DFT results

With PBEsol, we obtain for strontium hafnium ruthenium oxide (Sr2HfRuO6) (space group I4/m) a N(E) within ~0.2 eV of EF of 0.269 states/eV per atom, a spin polarization ratio near the Fermi energy of -92.29 % and a maximum site-projected spin moment of 1.381 μB.

With LDA, we obtain for cesium mercury arsenide (CsHg4As3) (space group P4/mmm) a N(E) within ~0.2 eV of EF of 0.384 states/eV per atom.

With PW91, we obtain for Na2Hg2CSe (space group P-6m2) (remark: doubtful: it relaxed to a cell whose proportions differ from the given one's by over 8%) a N(E) within ~0.2 eV of EF of 0.331 states/eV per atom.

With PBE, we obtain for TaGe (space group I-4m2) a N(E) within ~0.2 eV of EF of 0.575 states/eV per atom.

With AM05, we obtain for the Fe-Rh-Cu compound Fe5Rh4Cu (space group P4/m) a N(E) within ~0.2 eV of EF of 0.989 states/eV per atom, a spin polarization ratio near the Fermi energy of -76.51 % and a maximum site-projected spin moment of 3.152 μB.

Calculations on silver mercury hydride (AgHgH3) (space group Pm-3m) (in the NaHgH3 lattice) with PBE yield a N(E) within ~0.2 eV of EF of 0.198 states/eV per atom.

With rev-vdW-DF2, we obtain for ordered W0.5Mo0.5 (space group Cmmm) (+4.5% [100]/[001] shear strain) a N(E) within ~0.2 eV of EF of 0.544 states/eV per atom, a ΔE vs. the undeformed cell of 12.47 meV per atom and a tangential stress of 5.675 GPa.

Calculations on a 2D sheet of gold carbide (AuC12) with optB88-vdW yield a N(E) within ~0.2 eV of EF of 0.103 states/eV per atom.

Calculations on ordered Ta0.5Nb0.5Co3 (space group P4/mmm) ((100)-plane biaxial strain: +2.4%, cell clamped out of plane) with LDA yield a N(E) within ~0.2 eV of EF of 1.097 states/eV per atom, a ΔE vs. the undeformed cell of 26.30 meV per atom and a mean in-plane stress σ∥ (positive = tensile) of 14.07 GPa.

With PBE, we obtain for MgFeGe (space group P-62m) a N(E) within ~0.2 eV of EF of 0.714 states/eV per atom, a spin polarization ratio near the Fermi energy of -44.87 % and a maximum site-projected spin moment of 2.092 μB.

Calculations on the Cr-Fe-Sn compound Cr3Fe3Sn2 (space group P-6m2) ([0001] axis strained uniaxially by +1%) with vdW-DF-cx yield a N(E) within ~0.2 eV of EF of 0.712 states/eV per atom, a spin polarization ratio near the Fermi energy of 16.25 % and a maximum site-projected spin moment of 2.179 μB.

Calculations on CuSbCl2I2 (space group P3m1) (P = 3 GPa) with LDA yield a N(E) within ~0.2 eV of EF of 0.526 states/eV per atom.